DFT results

When Cd4Te3Se (Pm-3m) is calculated with GGA-PBEsol, the theoretical density is 7.294 g/cc, the mean NN distance is 2.960 Å, the lattice parameter a is 5.920 Å, the mean interatomic distance between tellurium and its 6 nearest neighbouring atoms is 2.960 Å and the mean interatomic distance between selenium and its 6 nearest neighbouring atoms is 2.960 Å.

When In4AsSbP2 (Amm2) is calculated with GGA-PBE, the theoretical density is 5.027 g/cc, the mean NN distance is 2.642 Å, the lattice parameter a is 4.368 Å, the unit cell dimension b is 8.760 Å, the c is 12.39 Å and the mean interatomic distance between antimony and its 4 nearest neighbouring atoms is 2.795 Å.

We ran PBE+D3(BJ) on CdZnAsPS6 (P1) and found that its theoretical density is 3.769 g/cc, its mean NN distance is 2.211 Å, its lattice parameter a is 6.120 Å, its unit cell dimension b is 6.121 Å, its c is 6.769 Å and its mean interatomic distance between phosphorus and its 4 nearest neighbouring atoms is 2.115 Å.

When GaAlP2 (Cm) is calculated with GGA-PBEsol, the theoretical density is 3.248 g/cc, the mean NN distance is 2.360 Å, the lattice parameter a is 12.79 Å, the unit cell dimension b is 3.858 Å, the c is 10.90 Å and the cell angle beta (conventional cell) is 115.2 °.

We ran GGA-PBEsol on Si4GeC3 (P-43m) and found that its theoretical density is 3.618 g/cc, its mean NN distance is 1.994 Å, its lattice parameter a is 4.664 Å, its mean interatomic distance between germanium and its 4 nearest neighbouring atoms is 2.214 Å and its mean interatomic distance between carbon and its 4 nearest neighbouring atoms is 1.963 Å.

When Hf2Se3S (P-3m1) is calculated with PBE+D3(BJ), the theoretical density is 7.307 g/cc, the mean NN distance is 2.618 Å, the lattice parameter a is 7.378 Å, the c is 6.035 Å, the mean interatomic distance between sulfur and its 3 nearest neighbouring atoms is 2.551 Å and the mean interatomic distance between selenium and its 3 nearest neighbouring atoms is 2.666 Å.

When In2AlGa2As4Sb (Cm) is calculated with r2SCAN meta-GGA, the theoretical density is 5.191 g/cc, the mean NN distance is 2.508 Å, the lattice parameter a is 13.90 Å, the unit cell dimension b is 4.198 Å, the c is 10.28 Å and the cell angle beta (conventional cell) is 119.4 °.

When Ga2AlYN4 (R-3m) is calculated with GGA-PBEsol, the theoretical density is 6.244 g/cc, the mean NN distance is 2.149 Å and the mean interatomic distance between aluminum and its 6 nearest neighbouring atoms is 2.116 Å.